Crystal, Space group, Functional, Smallest commensurate supercell area on Si(111) with at most 2% strain [Å²], Strain ε at the optimal simple lattice match with Si(111) [%]
MnNi2, Immm, DFT-r2SCAN, 116, 12.8